BuOH adsorbed on α-cristobalite SiO2(101) with 2.4 OSiMe3 and 2.4 OH per nm², molecular adsorption, coverage 0.61 nm⁻² by r2SCAN+rVV10 (remark: one of several forms of this termination) -> q_ads (Bader, net) 0.02 e, vacuum-level change caused by the adsorbate -0.04 eV
SiCl3 adsorbed on Si-terminated ZrSi2(021) (axes c < a < b) by rev-vdW-DF2 -> total net Bader charge summed over the adsorbate atoms -0.49 e, adsorption-induced work function shift Δφ for a surface area of 0.92 nm² per adsorbate 0.02 eV, wavenumber of the stiffest harmonic adsorbate mode 534 cm^-1